the reaction Ti(CH3)2Cp2(g) + 2/3 Si3H8(g) → TiSi2(s) + 2 CpH(g) + 1/2 C2H4(g) + 5/3 H2(g) + CH4(g) was studied in r2SCAN+rVV10//rev-vdW-DF2 (remark: this method missed its lab check, putting depositions too far uphill), where its ZPE-uncorrected reaction energy (electronic energies only) equals -0.07 eV, its Gibbs reaction energy at 200 °C, all gases at 1 bar each equals -2.18 eV, its Gibbs reaction energy at 300 °C, all gases at 1 bar each equals -2.60 eV and its Gibbs reaction energy at 400 °C, all gases at 1 bar each equals -3.02 eV.